We ran r²SCAN shifted to the HSE06 gap with spin–orbit coupling on NaBa$_{2}$YTe$_{4}$ [P2/m, no. 10] and found that its refractive index at 589 nm (at 38° from c) is 2.83, its refractive index at 589 nm (along b) is 2.88 and its refractive index at 589 nm (at 19° from a) is 3.04.
We ran r²SCAN on HfAuZn$_{2}$ [P4/mmm, no. 123] and found that its states at the Fermi level per eV per atom of its element (Hf 5d) is 1.59, its states at the Fermi level per eV per atom of its element (Au 5d) is 0.16 and its states at the Fermi level per eV per atom of its element (Zn 3d) is 0.015.